DFT results

formula, space group, method, result
Y7CoSe5, Cmc21, r2SCAN, average net Bader charge per Y atom 1.54 e; average net Bader charge per Co atom -2.63 e; average net Bader charge per Se atom -1.62 e
Ba2 Cl7 Eu1, "P2_1/c, no. 14", r2SCAN+rVV10 shifted to the HSE06 gap, zero-frequency electronic refractive index 1.88; ε_inf 3.53; n at 589 nm 1.62; optical birefringence (λ → ∞) 0.040; birefringence Δn at 589 nm 0.968; direct absorption onset at α = 1 μm⁻¹ 1.98 eV